crystal  symmetry  method  remark  highest Γ-point phonon frequency [cm⁻¹]
Ge1 La2 Mo1 N4  P-6m2  PET-MAD-S 1.6 (machine-learned potential)  without LO-TO splitting  631